First-principles data

| Crystal | Space group | Case | Functional | Remark | Work function φ [eV] |
|---|---|---|---|---|---|
| MnSeF | P3m1 | two-dimensional crystal, 4 layers | r²SCAN+rVV10 | doubtful | 5.62 |
| (100)-oriented In3Zn2 surface | P4/mbm | 3.6 Å film | HSE06 | doubtful | 3.91 |
| (11-20)-oriented NiCo2PdGe2 surface | P3m1 | 4.0 Å film | r2SCAN | - | 4.62 |
| Al2RhNb | - | slab cut parallel to the (110) plane, about 8 Å thick (on the ordered crystal's own axes), with Ru for the outermost Al | MS-B86bl | - | 4.62 |
| (10-10)-oriented PdYMg surface | P-62m | 12.8 Å film | r2SCAN | - | 3.08 |
| LaPdGa2Si | Imm2 | (100) surface, 12.5 Å film | PBEsol | - | 3.99 |
| (100)-oriented NbVO4 surface | Cmm2 | 9.9 Å film | optB88-vdW | - | 4.58 |
| Bi2In8Au | - | slab cut parallel to the (100) plane, about 8 Å thick (on the ordered crystal's own axes), with Sn for the outermost In | r2SCAN | - | 4.26 |
| (010)-oriented TaSrBa2O6 surface | C2/m | 9.1 Å film | PBEsol | - | 5.47 |
| (11-20)-oriented NiCo surface | P-6m2 | 7.4 Å film | LDA | - | 4.84 |
| (110)-oriented FeMn2Ge surface | F-43m | 8.0 Å film | PBEsol | doubtful | 4.70 |
| Au2Sr3Ge2 | - | slab cut parallel to the (001) plane, about 14 Å thick (on the ordered crystal's own axes) | PBEsol | - | 3.00 |
| (100)-oriented AgAuPdY surface | I-4m2 | 6.2 Å film | PBEsol | - | 3.88 |
| (110)-oriented IrNb4Ti4 surface | I4/mmm | 13.6 Å film | r²SCAN+SOC | - | 4.77 |
| GaScY | - | slab cut parallel to the (100) plane, about 8 Å thick (on the ordered crystal's own axes), with Cd for the outermost Ga | HSE06 | - | 3.63 |
| Sc3BiTe2 | I4/mmm | (110) surface, 11.7 Å film | HSE06 | - | 3.45 |
| (11-20)-oriented Y3Ca surface | P-6m2 | 7.2 Å film | LDA | - | 2.06 |
| (100)-oriented Sc3Mg5 surface | I4/mmm | 12.6 Å film | r2SCAN | - | 3.77 |
| CaLaCuGa | - | (110) film, about 10 Å thick, with Ba for the outermost Ca | HISS | - | 2.28 |
| (010)-oriented ZnRu6V5 surface | Cmmm | 6.3 Å film | PBEsol | - | 5.03 |
| Hf3CuC | Cmcm | (110) surface, 9.5 Å film | PBEsol | - | 3.25 |
| (100)-oriented Ru2LaSiAs surface | I4mm | 6.3 Å film | r2SCAN | - | 3.99 |
| ScZrZn2 | Fm-3m | (110) surface, 11.6 Å film | PBEsol | - | 3.99 |
| PdCrO4 | Cmmm | (100) surface, 9.4 Å film | r2SCAN | - | 7.20 |